First-principles data

a Ga dangling bond (backed by three N) near the interface of Si3N4 on the polar faces of Al0.25Ga0.75N, 0.6 Å into the Al0.25Ga0.75N from interface 1, the metal face, (0001), of Al0.25Ga0.75N against Si3N4, total charge 0, reaction: Ga• + H2O → Ga-OH + H | LC-ωPBE (remark: one path at one site in one model; the bonds that change differ from those named; the products have a lower arrangement; not checked against measurements) | relative energy of the final state (zero: separated neutral dangling bond and H2O gas molecule): -0.07 eV
Si dangling bond backed by two Si and one O near the SiO2/Si0.75Ge0.25(001) interface, with the Si0.75Ge0.25 strained to Si, 0.7 Å into the Si0.75Ge0.25 from interface 2, total charge 0, reaction: Si• + H2O → Si-OH + H | HISS (remark: one path at one site in one model; the released atom ends up bonded, not free; an end point may not be fully relaxed; not checked against measurements) | relative energy of the final state (zero: separated neutral dangling bond and H2O gas molecule): -0.01 eV
Ga DB (As_2O back-bonded) near Al2O3/GaAs(001) with Ga termination, 0.5 Å into the GaAs from interface 2, the lower cation-terminated (001) face of GaAs against Al2O3, total charge 0, reaction: Ga• + H2O → Ga-OH + H | RPBE (remark: one path at one site in one model; the released atom ends up bonded, not free; the products have a lower arrangement; not checked against measurements) | relative energy of the final state (zero: separated neutral dangling bond and H2O gas molecule): 0.97 eV